BeCdSn2As4 [I-4, #82]
functional: DFT-r2SCAN
lowest optical-branch frequency at the BZ center (negative for an imaginary mode): 63.27 cm-1
mean phonon thermal conductivity κph at a temperature of 300 K: 12.33 W/m·K
κ_lat ⊥ c at 300 K: 12.85 W/m·K
c-axis phonon thermal conductivity κph at T = 300 K: 11.30 W/m·K
average lattice thermal conductivity of the isotopically pure crystal at 300 K: 12.84 W/m·K

LaNiAgGa [R3m]
functional: SevenNet-0 (machine-learned potential)
lowest optical-branch frequency at the BZ center (negative for an imaginary mode): 76.16 cm-1

Sc3InGaN5 [R3m, #160]
functional: PET-OMAD-S (machine-learned potential)
lowest optical-branch frequency at the BZ center (negative for an imaginary mode): 85.28 cm-1
mean phonon thermal conductivity κph at a temperature of 300 K: 7.066 W/m·K
κ_lat ⊥ c at 300 K: 8.267 W/m·K
c-axis phonon thermal conductivity κph at T = 300 K: 4.663 W/m·K
average lattice thermal conductivity of the isotopically pure crystal at 300 K: 7.088 W/m·K

Ra2LaSbO6 [R-3, #148]
functional: DFT-PBEsol
lowest optical-branch frequency at the BZ center (negative for an imaginary mode): 17.80 cm-1
ε∞ (isotropic average): 4.476
n∞ (orientational average): 2.116
refractive index difference ne − no: -0.006

Cs2PbCl2At2 [I4/mmm], at 6 GPa
functional: HSE12s
lowest optical-branch frequency at the BZ center (negative for an imaginary mode): 22.89 cm-1

BaCaN4 [C2], -2% biaxial strain in the (001) plane
functional: DFT-PBEsol
lowest optical-branch frequency at the BZ center (negative for an imaginary mode): 123.8 cm-1

InAlO3 [R3m, #160], [11-20] axis strained uniaxially by +1%
functional: DFT-PBEsol
lowest optical-branch frequency at the BZ center (negative for an imaginary mode): 179.2 cm-1
mean phonon thermal conductivity κph at a temperature of 300 K: 26.58 W/m·K
κ_lat ⊥ c at 300 K: 28.25 W/m·K
c-axis phonon thermal conductivity κph at T = 300 K: 23.25 W/m·K
average lattice thermal conductivity of the isotopically pure crystal at 300 K: 26.63 W/m·K

Zr2Ru3PdSi3 [Amm2]
functional: DFT-PBEsol
lowest optical-branch frequency at the BZ center (negative for an imaginary mode): 98.86 cm-1

lonsdaleite-type Sn, -1.5% (0001) biaxial strain, out-of-plane dimension fixed
functional: MACE-MPA-0 (machine-learned potential)
lowest optical-branch frequency at the BZ center (negative for an imaginary mode): 33.97 cm-1

Li3MoO3F3 [R3], -1% biaxial strain in the (0001) plane
functional: DFT-r2SCAN
lowest optical-branch frequency at the BZ center (negative for an imaginary mode): 165.8 cm-1
ε∞ (isotropic average): 2.869
n∞ (orientational average): 1.694
refractive index difference ne − no: -0.137

Al2Ti4O11 [P-1, #2]
functional: rVV10
lowest optical-branch frequency at the BZ center (negative for an imaginary mode): 79.69 cm-1

Ba2Ag2SeTeF2 [P4mm], -1.5% biaxial strain in the (100) plane
functional: DFT-r2SCAN
lowest optical-branch frequency at the BZ center (negative for an imaginary mode): 40.27 cm-1

Y2ZnSb4 [P-4m2, #115]
functional: DFT-PBEsol
lowest optical-branch frequency at the BZ center (negative for an imaginary mode): 60.14 cm-1
phonon-limited in-plane resistivity ρab at 300 K: 14.60 uOhm cm
phonon contribution to the c-axis resistivity at 300 K: 65.02 uOhm cm
EPC constant λ: 0.355
300 K electron mean free path: 10.79 nm

In2Al2NP3 [Pmm2, #25], [010] axis strained uniaxially by -1.5%
functional: DFT-HSE06
lowest optical-branch frequency at the BZ center (negative for an imaginary mode): 69.45 cm-1

VPt [P21/m, #11]
functional: DFT-HSE06
lowest optical-branch frequency at the BZ center (negative for an imaginary mode): -44.33 cm-1

BaCdF4 [Cmcm, #63]
functional: DFT-r2SCAN
lowest optical-branch frequency at the BZ center (negative for an imaginary mode): -106.0 cm-1
ε∞ (isotropic average): 2.306
n∞ (orientational average): 1.519